Calculated properties

According to r2SCAN, Pb7Bi4Te13 (P-1) (temperature: 600, carriers: electrons, doping: 19) has a Fröhlich scattering fraction for electrons in the impurity-free crystal at 600 K of 90 %, an intrinsic electron–polar-phonon scattering rate at 600 K of 93.2 per ps, an electron deformation potential of 1.7 eV and an electronic contribution to the dielectric constant as entered in AMSET of 23.9.